Computed values

Q: What does HSE06@PBE give for triclinic Cl8 I3 Sb1 (P-1) (+1% uniaxial strain along [100])?
A: The calculated lowest direct bandgap is 1.890 eV.